Computed values

r2SCAN run on cubic BAs, P_As, electrically neutral finished: separation between the phosphorus atom and each of its 4 nearest boron atoms = 1.99 Å, radial force constant kr between P and each of its 4 nearest B neighbours = 8.0 eV/Å²
r2SCAN run on BN (F-43m), interstitial P, charge +1 finished: nearest-neighbor P–B distance = 1.89 Å, bond-stretching force constant k between P and its nearest B neighbor = 12.6 eV/Å²